Q: What does r2SCAN give for CsHgFeF6 (Imma)?
A: The magnetization M is 0.0 μB per atom.

Q: What does PBEsol+U give for SnGeTi₂O₈ (P3) (3 GPa)?
A: The hole effective mass mh* harmonically averaged over directions is 3.005 m_e.

Q: What does PET-OMAD-S (machine-learned potential) give for Be5Zn (P6/mmm) (remark: without LO-TO splitting)?
A: The maximum zone-center phonon frequency (no LO-TO splitting) is 847 cm^-1.

Q: What does PBEsol give for NbWCSi (P4/mmm)?
A: The average DOS within approximately ±0.2 eV of the Fermi level is 0.601 states/eV per atom and the mean Fermi speed is 5.367 10⁵ m/s.

Q: What does PBEsol give for anti-CdI2-type W₂C ((0001)-plane biaxial strain: +0.8%)?
A: The average volume per atom is 12 Å^3/atom.

Task: estimate the optB88-vdW result for TiMo intermetallic (Cmmm) (-2.4% uniaxial strain parallel to [010]).
Answer: average DOS within approximately ±0.2 eV of the Fermi level 1.243 states/eV per atom, mean Fermi speed 4.401 10⁵ m/s, elastic strain energy 3.642 meV atom⁻¹ and uniaxial stress (+ tensile, − compressive) -3.087 GPa

Task: estimate the LDA result for Ti₂Nb₃N₅ (titanium niobium nitride) (P-6m2) ((0001)-plane biaxial strain: -0.8%).
Answer: unit-cell edge length a 2.874 Å, c 13.86 Å, density ρ 7.447 g/cm³, average nearest-neighbor distance 2.153 Å, distance from titanium to the closest atom in its first coordination shell 2.118 Å and maximum first-shell bond length around titanium 2.149 Å

Q: What does PBE+D3(BJ) give for SnSiO₄ (P2) ((100)-plane biaxial strain: +1.6%)?
A: The elastic strain energy is 1.322 meV atom⁻¹ and the ⟨σ∥⟩ (tension positive) is 0.972 GPa.

Q: What does LDA give for Ni4SiGe3 (Pm) (+2.4% shear strain between [001] and [100])?
A: The average DOS within approximately ±0.2 eV of the Fermi level is 0.284 states/eV per atom, the elastic strain energy is 3.000 meV atom⁻¹ and the shearing stress is 3.167 GPa.

Task: estimate the r2SCAN result for CoNiIn₂ intermetallic (P4/mmm).
Answer: calculated Eg 0.0 eV

Task: estimate the PBE0@PBE result for a freestanding sheet of InGaSSe (biaxially strained in plane by -0.5%).
Answer: calculated direct gap Eg,dir 3.368 eV

In experiments on SiO2 (P3221), the band gap is 9.0 eV (quartz, approximate).
Task: estimate the PBEsol result for α-quartz SiO₂ (P3₂21).
Answer: calculated Eg 5.7 eV

Task: estimate the PET-OMat-S (machine-learned potential) result for Li₂Zn₄PtNi intermetallic (R-3m).
Answer: c44 28.73 GPa

Task: estimate the PBE result for Mg2GeSnO6 (Cc).
Answer: enthalpy of formation -2.0 eV per atom

Task: estimate the PBEsol result for alpha-NiS (P63/mmc) (+1% biaxial strain in the (0001) plane).
Answer: softest optical mode frequency at q = 0 (negative if unstable) 78.30 cm^-1

Q: What does PBE give for a freestanding sheet of In₃GaTe₄ (indium gallium telluride)?
A: The ionization potential (IP) is 5.4 eV.

Q: What does PBEsol give for PbHfO₃ (lead hafnium oxide) (Amm2) ((100)-plane biaxial strain: -1.2%)?
A: The electron band mass is 0.32 m_e.

Task: estimate the PBE+D3(BJ) result for LiCaMg₂ intermetallic (P4/mmm) (remark: doubtful).
Answer: average DOS within approximately ±0.2 eV of the Fermi level 0.551 states/eV per atom

Task: estimate the PBE+D3(BJ) result for PdPbBi intermetallic (I4mm) ((001)-plane biaxial strain: +1.5%).
Answer: average volume per atom 24 Å^3/atom

Q: What does rev-vdW-DF2 give for W₂Mo₂S₇Se (Cm)?
A: The calculated direct gap Eg,dir is 1.502 eV.

Q: What does PBE+D3 give for Li₅SbO₅ (C2/m)?
A: The electron band mass is 0.55 m_e.

Q: What does SevenNet-l3i5+D3(BJ) (machine-learned potential) give for In4TeSeS2 (P3m1)?
A: The softest optical mode frequency at q = 0 (negative if unstable) is 17.87 cm^-1.

Q: What does rev-vdW-DF2 give for a freestanding sheet of GeSe?
A: The electron affinity is 3.5 eV.

Task: estimate the LDA result for CdHg₂Zn₅Se₈ (cadmium mercury zinc selenide) (Pm).
Answer: enthalpy of formation -0.5 eV per atom